Computed values

* Cl diffusion within the Σ5 symmetric tilt grain boundary with (210) boundary plane and [001] tilt axis in fcc Ag: RPBE (remark: the same calculation in r2SCAN missed its lab check) Cl_Ag–V_Ag pair migration barrier along [001] 0.38 eV, Cl_Ag–V_Ag pair migration barrier along [1-20] 0.48 eV, barrier to chlorine migration by an interstitial or interstitialcy mechanism along [001] 0.22 eV